Calculated properties

CmO2 (space group Fm-3m), In substituting for Cm, 1 in 8 by r²SCAN (remark: doubtful) -> DOS within ~0.4 eV of E$_{F}$ 0.560 states/eV per atom, spin polarization near E$_{F}$ 99.98 %
PdCuSn(001) surface (space group No. 139), 6.8 Å thin film by PBEsol (remark: doubtful) -> DOS within ~0.2 eV of E$_{F}$ 0.446 states/eV per atom
strontium dialuminate (space group No. 15), Hf-on-Sr substitution (HfSr), 1/4 substitution by HSE06 -> substitution energy E$_{sub}$ 5.48 eV
zirconium monogermanide (space group No. 15) by PET-OMAD-S (machine-learned potential) -> average volume per atom 18.3 Å³ per atom
Co$_{3}$Ni(100) surface (space group No. 59), 4.0 Å thin film by mBEEF -> DOS within ~0.2 eV of E$_{F}$ 0.791 states/eV per atom, spin polarization near E$_{F}$ -68.20 %, maximum local spin moment 1.922 μB
SnMoTe4 (space group P-6m2), neutral Te-on-Sn antisite, 24-atom cell, from the pure elements by r²SCAN (remark: doubtful: it includes the strain energy of another functional's geometry) -> energy of formation 0.43 eV
ZrMnGe(100) surface (space group No. 139), 11.3 Å thin film by PBEsol -> work function Φ 4.19 eV
Mn$_{2}$GeI$_{6}$ (space group No. 162), 2D sheet, 1 ML by r²SCAN+rVV10 (remark: not the ground state) -> average nearest-neighbor distance ⟨d$_{NN}$⟩ 2.915 Å, separation of the outermost nuclei along the surface normal 3.357 Å, a-axis length 7.213 Å
K3NaOBr2 (space group I4mm) by HSE06@PBE -> computed energy band gap 2.58 eV
Ti$_{2}$CrRh(110) surface (space group No. 123), 6.4 Å thin film by r²SCAN+rVV10 -> surface formation energy 2.41 J m⁻²
Y3Au2Zn (space group P4/mmm), (110) surface, 12.6 Å film by r²SCAN+SOC -> surface formation energy 1.10 J m⁻²
UGa$_{3}$ (space group No. 221), neutral U-site vacancy (VU), in the uranium-rich limit, using a cell of 32 atoms by LDA -> energy of formation 2.25 eV
ScCo4Sb2 (space group P42/mnm), Nb substituting for Sc, 1 in 4 by r²SCAN -> substitution energy E$_{sub}$ 2.04 eV
Zn$_{8}$Se$_{4}$Te$_{3}$S (space group No. 160) by HSE06 -> average volume per atom 24.8 Å³ per atom
MnFe$_{3}$Zn$_{2}$Al$_{2}$ (space group No. 69) by PET-OMat-S (machine-learned potential) (remark: doubtful: it relaxed to a cell whose proportions differ from the given one's by over 8%) -> polycrystalline transverse sound velocity 2.954 km s⁻¹, Debye temperature from elastic constants 419.4 K
CaP$_{2}$N$_{4}$ (space group No. 9), Mo-on-P substitution (MoP) (site 2 of 2), 1/8 substitution by SevenNet-0+D3(BJ) (machine-learned potential) -> substitution energy E$_{sub}$ 1.85 eV